Simulation summary

- CuScSe2 in P-42_1m, in the ScCuS2 lattice: GAM (remark: doubtful) average high-frequency dielectric constant 12.77, long-wavelength refractive index n∞ averaged over polarisation directions 3.573
- ZnCuTiMg in F-43m, P = 20 GPa: DFT-PBEsol (remark: without LO-TO splitting) top zone-centre optical mode 359 1/cm
- Sn4TiS4Se6 in P3m1: DFT (LDA) volume 23 Å3/atom
- GaAlAu4Mg2Ca2 in C222, (010) plane strained biaxially by -1.5%: PET-OMat-S (machine-learned potential) volume 22 Å3/atom
- Pb6SiO8 in F-43m: DFT (LDA) (remark: doubtful) harmonic average of the effective mass of holes over crystal directions 1.889 mₑ
- BaSrMgMoO6 in F-43m, at 20 GPa: r2SCAN+SOC calculated smallest direct gap 2.678 eV
- VCu5 in Cmmm: DFT-r2SCAN (remark: not the ground state) calculated band gap 0.0 eV
- Hf3Si2 in P4/mbm, (110) plane strained biaxially by -3%: DFT (LDA) average DOS within approximately ±0.2 eV of the Fermi level 0.683 states/eV per atom
- BiNi4In4Sb3 in P-43m: LAK average DOS within approximately ±0.4 eV of the Fermi level 0.369 states/eV per atom
- ZnBe3Se4 in P-43m, P = 5 GPa: GFN1-xTB (tight binding) minimum optical phonon frequency ω_min at the Γ point (imaginary modes negative) 111.7 1/cm
- LuGa3SiGe3O14 in C2/m: DFT-PBEsol conduction-band effective mass 0.25 mₑ
- CuGa3Bi2Se2 in P-4m2: DFT (LDA) minimum optical phonon frequency ω_min at the Γ point (imaginary modes negative) 26.13 1/cm